Calculated properties

formula  symmetry  case  method  remark  result
PdNi6  #139  Cd_Pd, 1 in 5  r2SCAN+rVV10  -  density of states within about 0.4 eV of the Fermi level 1.153 states/eV per atom; spin polarisation near the Fermi level -73.31 %; net spin moment of the cell 23.35 μB; largest spin moment on one atom 0.830 μB
ZrCuGe  I4/mmm  -  r²SCAN  -  density of states within about 0.4 eV of the Fermi level 0.331 states/eV per atom
ordered InTe0.5Se0.5  #156  V_Se (q = 0) (site 1 of 2), 32-atom cell, from the pure elements  rev-vdW-DF2  -  defect formation energy 2.4 eV
Mg4In3(0001) slab  #176  5.3 Å film  HSE06  -  work function 3.9 eV
Ta5Pd  Cmmm  (100) surface, 6.9 Å film  GGA-PBEsol  -  work function 4.7 eV
Ta2W2C3Si  C2/m  (010) surface, 7.7 Å film  HSE12s  doubtful: it includes the strain energy of another functional's geometry  surface energy 2.5 J/m²
YPd7Si2  #139  -  GGA-PBEsol  -  energy of formation -0.8 eV per atom
HfTiMoNi  P4mm  -  optPBE-vdW  -  density of states within about 0.2 eV of the Fermi level 0.871 states/eV per atom; mean Fermi velocity 3.214 10⁵ m/s
TaVGa  Imma  -  r²SCAN  -  bulk modulus 193 GPa
Ba2Ag2SeTeF2  P4mm  S substituting for Te, 1 in 4  HSE06  -  theoretical widest gap near the Fermi level 2.203 eV; theoretical gap between filled and empty levels 2.203 eV
BiMnSe3(010) slab  #11  12.7 Å film  r²SCAN  -  net moment 0.7 μB per atom
CaPdAlSi2(100) slab  #119  6.1 Å film  MACE-MPA-0 (machine-learned potential)  -  surface energy 1.1 J/m²
La2InGe  Amm2  (010) surface, 6.9 Å film  r²SCAN  doubtful: the cell's symmetry or starting geometry may have kept it from a lower structure  mean distance to the nearest neighbour 2.974 Å; distance between the film's outermost nuclei 4.775 Å; shortest distance between two atoms 2.751 Å
Sr2Pt4Si3(100) slab  #119  4.1 Å film  HSE06  -  theoretical band gap 0.0 eV
Ti2W  #139  V_W (q = 0), 27-atom cell, Ti-rich  r²SCAN  -  defect formation energy 2.2 eV
ScZr5N6  #12  O_N (site 1 of 2), 1 in 18  HSE06  -  density of states within about 0.4 eV of the Fermi level 0.261 states/eV per atom